Within DFT-PBEsol, tetragonal ScZr2Sb(221) surface (#131) is found to have a γ_surf of 1.5 J/m2.

orthorhombic Zr4GaN2 (#63) was studied in r2SCAN, from the Fermi surface, where its direction-averaged plasma frequency equals 3.24 eV.

Within DFT-r2SCAN, hexagonal InZr4N3(10-10) surface (#194) is found to have a γ_surf of 1.8 J/m2.

Within RPBE, Heusler Co2FeSn(110) surface (#225) is found to have a DFT-RPBE adsorption energy E_ads of N of -0.22 eV.

Within r2SCAN+rVV10, monoclinic LiZnGaSe3 (#8) is found to have a volume per atom of 23 Å^3/atom.

Within r2SCAN+rVV10, hexagonal Sc4InN3(0001) surface (#194) is found to have a γ_surf of 1.9 J/m2.

orthorhombic Cs3As2Cl9 (#62) was studied in DFT-HSE06, where its calculated min. direct gap equals 3.32 eV.

Within DFT-HSE06, rhombohedral ZrAl8C7 (#166) is found to have a calculated energy gap of 0.4 eV.

A neutral Pt vacancy in tetragonal Pt2SeS (#115) (platinum-rich environment) was studied in DFT-r2SCAN, where its defect formation enthalpy ΔH_f equals 1.9 eV.

Interstitial Ni in TiGeTe6 (C2/m) was studied in the study of a defect (r2SCAN+rVV10, against HSE06's band edges), where its defect formation energy at mid-gap under the most favorable growth conditions equals 0.80 eV and its interstitial E_f at E_F = E_g/2 (elemental chemical potential) equals 0.14 eV.

BiIn3Te2 (P3m1) was studied in r2SCAN+rVV10, where its G equals 14 GPa and its tensile modulus equals 35 GPa.

Mg2Zr5O12 (P1) was studied in DFT-r2SCAN, where its total magnetic moment per atom equals 0.0 μB per atom.

hexagonal KGe2V3O9 (#194) was studied in r2SCAN+U, where its mass density equals 3.90 g/cm3 and its energy above the lowest-energy combination of other phases equals -12 meV/atom.

Within derived from the study of a defect (r2SCAN, against HSE06's band edges), and from the study of self-trapping (r2SCAN, with the carrier's self-interaction removed), a H interstitial in trigonal Ca3Al3SbSi2O14 (#150) is found to have a hole-to-proton replacement energy of -1.29 eV.

The (110) surface of Cu2HgGeTeS3 (Cm) was studied in r2SCAN+rVV10 (remark: from the mean of two faces 0.6 eV apart; a learned potential puts a cut that couldn't be used 0.08 J/m² lower), where its electron affinity χ from a semilocal functional equals 4.46 eV and its ionization potential (semilocal DFT) equals 4.80 eV.

Rh5Sn3 (Pbam) was studied in DFT-r2SCAN, where its mass density equals 11.31 g/cm3, its energy above the lowest-energy combination of other phases equals 4 meV/atom, its energy of cohesion equals 5.02 eV atom⁻¹ and its electronic DOS g(E_F) equals 0.69 per eV per atom.

Within DFT-r2SCAN, Fe3Pd13 (Im-3m) is found to have a formation energy from the elements of -0.1 eV atom⁻¹.

Within r2SCAN+rVV10, GeSCl2 (Pnna) is found to have a formation energy from the elements of -0.9 eV atom⁻¹.

Within DFT-r2SCAN, CaZr4Se8 (R-3m) is found to have a total magnetic moment per atom of 0.0 μB per atom.

rhombohedral BiGeTe3 (#148) was studied in r2SCAN+rVV10, where its formation energy from the elements equals -0.2 eV atom⁻¹.

Within DFT-r2SCAN, orthorhombic HoIrGe (#62) is found to have a formation energy from the elements of -1.0 eV atom⁻¹.

Within r2SCANh, monoclinic Mg2ZnSe2S (#4) is found to have a calculated min. direct gap of 3.71 eV, a mass density of 3.53 g/cm3 and an energy above the lowest-energy combination of other phases of 24 meV/atom.

rhombohedral Sr2Au6Ga3 (#167) was studied in DFT-r2SCAN, where its G equals 27 GPa and its tensile modulus equals 75 GPa.

orthorhombic TbRhSb (#62) was studied in DFT-r2SCAN (remark: 4f moments left out), where its total magnetic moment per atom equals 0.0 μB per atom.

hexagonal yttrium heptatantalate (YTa7O19) (#188) was studied in DFT-HSE06, where its calculated energy gap equals 4.8 eV.

cubic Co3Ir(111) surface (#221) was studied in RPBE (remark: on (111), O next to Co, H to Ir), where its dissociative adsorption barrier of gas-phase H2O (RPBE) equals 0.82 eV and its RPBE energy of the H2O dissociation transition state relative to the gas-phase molecule and clean surface equals 0.82 eV.

Within HSE06 with spin-orbit coupling, monoclinic Ag2HfTe3 (#12) is found to have an E_g,dir − E_g (HSE06+SOC) of 0.21 eV and a HSE06 band gap reduction due to spin-orbit coupling of 0.16 eV.

A neutral In vacancy in tetragonal Tm2AgIn (#123) (indium-rich environment) was studied in DFT-r2SCAN, where its defect formation enthalpy ΔH_f equals 2.1 eV.

triclinic YTi7Nb8C16 (#2) was studied in DFT-r2SCAN, where its volume per atom equals 11 Å^3/atom.

The (221) surface of ScNi (Pm-3m) (no spin) was studied in DFT-PBEsol, where its work function φ equals 3.4 eV.

monoclinic Cu2CdSnTe2S2 (#5) was studied in a search for surface states (r2SCAN+rVV10), where its calculated E_g(surface, semilocal) equals 0.26 eV.

Ge on Se's site in CdBe2Se3 (Fdd2) was studied in r2SCAN, against HSE06's band edges, where its E_C − E_D equals 2.32 eV.